compound  system  functional  remark  reaction energy of the ligand's uptake [eV]
chlorine-terminated m-HfO₂(1̄11) with a Cl surface density of 9.2 nm⁻²  reaction Hf(HCOO)2* + Cl* + HCOOH(g) → Hf(HCOO)3* + HCl(g) at a top Hf atom (originally bonded to 4 O and 3 Cl), 1.31 nm² surface cell  RPBE//r2SCAN+rVV10  not checked against measurements; includes the strain of a crowded layer; may include a rearrangement of the surface  0.13
bare (0001) face of alpha-phase Al₂O₃  reaction Al(HCOO)2* + HCOOH(g) → Al(HCOO)3* + H* (on O) at a top Al atom (originally bonded to 3 O), 1.37 nm² surface cell  ωB97M-V//r2SCAN+rVV10  not checked against measurements  -2.21